- cubic MgPtCuIn [F-43m], (110)-oriented surface, 4.5 Å film: GGA-PBEsol electron work function 3.87 eV
- hexagonal Ti4SnPN2 [P-6m2], (11-20)-oriented surface, 6.2 Å film: r²SCAN mean nearest-neighbor separation 2.167 angstrom, extent of the slab's atomic coordinates along the surface normal 5.311 angstrom, smallest interatomic separation 1.948 angstrom
- orthorhombic Pd6Au5In [Immm]: GGA-PBEsol mean density of states in a window of roughly ±0.4 eV centred on EF 0.578 states/eV per atom
- Rb2CdF2Cl2, (100) film, about 9 Å thick (on the ordered crystal's own axes), with Hg for the outermost Cd: HSE12s IP 6.61 eV
- rhombohedral InGeBr3 [R-3], (10-10)-oriented surface, 8.4 Å film: GGA-PBEsol mean nearest-neighbor separation 2.679 angstrom, extent of the slab's atomic coordinates along the surface normal 7.895 angstrom, smallest interatomic separation 2.445 angstrom
- Al2O3 [Pbcn], Sb substituting for Al, 1 in 16: r2SCAN+D3(BJ) energy of substitution 7.90 eV
- trigonal tin sesquiselenide [P-3m1], free-standing 2D crystal, 1 layer: rev-vdW-DF2 electron work function 5.17 eV
- hexagonal Zr2Ti3Al [P-62c], neutral native Ti interstitial, 36-atom cell: SCAN+rVV10 mean density of states in a window of roughly ±0.4 eV centred on EF 1.052 states/eV per atom
- tetragonal ordered Mg0.5Zn0.5O [P-4m2]: PBEsol+D3(BJ) computed band-gap energy 1.63 eV; vs expt.: Mg0.5Zn0.5O (alloy): band gap 4.5 eV (film)
- trigonal ScCuGe [P31m], Al replacing Ge (next to 3 Cu and 6 Sc), 1 in 9: GGA-PBEsol energy of substitution 1.41 eV
- orthorhombic BaTeSe [Imm2]: r2SCAN+D4 mean density of states in a window of roughly ±0.4 eV centred on EF 0.157 states/eV per atom
- rhombohedral Rh3Co4 [R-3m], (11-20)-oriented surface, 5.2 Å film: GAM total magnetic moment per atom 1.60 μ_B/atom
- orthorhombic LaAuS2 [Pbcm], neutral native S interstitial, 32-atom cell, from the pure elements: GGA-PBEsol defect formation enthalpy ΔHf 1.21 eV
- tetragonal KLi2F3 [I4/mmm]: GGA-PBEsol (remark: doubtful) directionally averaged hole effective mass (harmonic mean) 2.061 mₑ
- tetragonal VPdAu [I4mm], (100)-oriented surface, 11.0 Å film: r2SCAN+D3(BJ) electron work function 4.48 eV
- RuO2 [Pa-3]: PBEsol+DMFT largest local d moment surviving at long times in the paramagnet 0.529 Bohr magnetons, largest instantaneous d-shell magnetic moment 1.676 Bohr magnetons